Zr3SnC (space group Pm-3m) was studied in r2SCAN+rVV10, where its mass density equals 7.12 g cm⁻³, its energy relative to the most stable decomposition products equals 176 meV/atom, its crystal binding energy relative to isolated atoms equals 6.47 eV/atom and its density of states at the Fermi level equals 0.71 per eV per atom.
Within r²SCAN, V$_3$W$_3$Si$_2$ (space group R32, rhombohedral) is found to have a B$_0$ of 256 GPa.
Within HSE, BiInTe (space group P$\bar{3}$m1, trigonal) is found to have an atomic volume of 37.8 Å³/atom.
Fe6CoAl (space group R3m) was studied in r²SCAN, where its mean formation energy of a set of vacancies equals 1.36 eV.
Within G0W0@r2SCAN (with r2SCAN's spin-orbit coupling added), TlIn3S5 (space group C2/m) is found to have a minimum vertical band gap from one-shot GW with spin-orbit coupling of 2.84 eV and a calculated E$_g$,dir − E$_g$ (G0W0+SOC) of 0.07 eV.
Within r2SCAN+rVV10, Mg$_2$FeIr$_5$B$_2$ (space group P4/mbm, tetragonal) is found to have an E$_{surf}$ for the lowest-energy termination of the most easily formed face of 2.37 J m⁻².
Cu$_2$TiS$_4$ (211) (space group Imma, orthorhombic) was studied in r²SCAN, where its work function equals 5.73 eV.
ScAlN$_2$ (space group Pna2$_1$, orthorhombic) was studied in HSE, where its calculated E$_{gap}$ equals 4.31 eV.
Within r²SCAN, the V$_\text{Ga}^{0}$ defect in chalcopyrite LiGaTe$_2$ (space group I$\bar{4}$2d, tetragonal) is found to have a net moment change per monovacancy (ΔM$_{vac}$) of 1 μ_B.
Within RPBE, CsCl-type YMg (remark: +1.19 eV on another face) is found to have an E$_{ads}$(H) − E$_{ads}$(CO) (RPBE) of 2.49 eV.
Within r²SCAN, Fe$_2$NiPt$_4$Cu (space group P4mm, tetragonal) is found to have a mass density of 15.47 g cm⁻³, an energy relative to the most stable decomposition products of 64 meV/atom, a crystal binding energy relative to isolated atoms of 5.33 eV/atom and a density of states at the Fermi level of 0.64 per eV per atom.
Heusler Co$_2$MnGe (110) was studied in r²SCAN, where its E$_{ad}$ of O using r²SCAN equals -0.84 eV, its E$_{ad}$ of N using r²SCAN equals -0.95 eV and its r2SCAN-calculated ΔΔE_ads(N − O) equals -0.107 eV.
Within r2SCAN, against HSE06's band edges, the Mg$_\text{i}$ defect in ZnAl$_2$GeN$_4$ (space group I$\bar{4}$2m, tetragonal) is found to have a distance of the deepest charge transition level from the closer band edge of 0.65 eV.
Ti$_4$CuO$_2$ (space group Cmcm, orthorhombic) was studied in r²SCAN, where its B$_0$ equals 193 GPa.
Within r²SCAN, Ca$_7$Ru$_{16}$VO$_{48}$ (space group P$\bar{3}$1m, trigonal) is found to have a rigidity modulus of 51 GPa and a modulus of elasticity of 133 GPa.
Cu$_2$GaAlSe$_2$S$_2$ (space group C2, monoclinic) was studied in HSE, where its calculated E$_{gap}$ equals 2.18 eV.
The Cl$_\text{i}$ defect in Zn$_5$Te$_4$Se (space group P3m1, trigonal) was studied in r²SCAN, where its volume occupied by a single inserted Cl atom equals 20.3 Å^3 and its change in total cell magnetisation on addition of one chlorine atom equals 0.00 μ_B.
Within r²SCAN, Ba2Ga3Sn (space group Fmmm) is found to have a rigidity modulus of 34 GPa and a modulus of elasticity of 80 GPa.
monoclinic Y$_2$MoO$_6$ was studied in r2SCAN+U, where its net magnetic moment μ equals 0.00 μB per atom.
Within r2SCAN+rVV10, pyrite-type Ir$_3$Te$_8$ (21$\bar{3}$1) (space group R$\bar{3}$, rhombohedral) is found to have a specific surface energy of 0.87 J m⁻².
Sr$_3$Tl$_2$Sn (space group Cmmm, orthorhombic) was studied in r²SCAN, where its net magnetic moment μ equals 0.00 μB per atom.
TaMn2 (space group P63/mmc) was studied in GGA-PBEsol, where its rigidity modulus equals 96 GPa and its modulus of elasticity equals 257 GPa.
Within a search for surface states (r2SCAN+rVV10), Mg$_2$Sn$_2$AsP$_3$ (space group C2, monoclinic) (remark: may differ on a face or cut of like energy) is found to have a calculated band gap narrowing due to unoccupied surface states of 0.41 eV, a calculated extent of occupied surface states into the band gap of 0.00 eV and a calculated part of the energy gap E$_g$ taken up by surface states of 0.41 eV.
Within r²SCAN, Zn$_2$SnS$_4$ (121) (space group I$\bar{4}$, tetragonal) is found to have a specific surface energy of 0.60 J m⁻².
Ni$_5$O$_8$ (01$\bar{1}$5) (space group R$\bar{3}$m, rhombohedral) was studied in r²SCAN, where its H$_2$O adsorption energy using the regularized-restored SCAN (r²SCAN) functional equals -1.06 eV, its NH$_3$ adsorption energy using the regularized-restored SCAN (r²SCAN) functional equals -1.37 eV and its r²SCAN relative adsorption energy ΔΔE_ads(H$_2$O − NH$_3$) equals 0.305 eV.
Within HSE, BaSnS3 (space group Pnma) is found to have a calculated E$_{gap}$ of 1.78 eV.
Within r²SCAN, Heusler Pd2MnAl (space group Fm-3m) (remark: the magnetic order is undecided) is found to have a net magnetic moment μ of 1.09 μB per atom.
Fe$_{14}$AlGe (space group Cmmm, orthorhombic) (element: Fe) was studied in r2SCAN, calibrated, where its isomeric shift of the ⁵⁷Fe Mössbauer line equals 0.09 mm/s.
Sc3Cu4Ge4 (space group Immm) was studied in r²SCAN, where its mass density equals 6.52 g cm⁻³, its energy relative to the most stable decomposition products equals -38 meV/atom, its crystal binding energy relative to isolated atoms equals 4.54 eV/atom and its density of states at the Fermi level equals 0.20 per eV per atom.
Within r2SCAN+rVV10, the (11$\bar{1}$) surface of pavonite (AgBi$_3$S$_5$) is found to have an IP of 5.12 eV.
Within r2SCAN, from the Fermi surface, LaIrCu (space group Pnma, orthorhombic) is found to have a direction-averaged plasma frequency of 2.61 eV.
Within r²SCAN, Ti$_3$MoGa$_2$ (space group Cmmm, orthorhombic) is found to have a calculated E$_{gap}$ of 0.00 eV.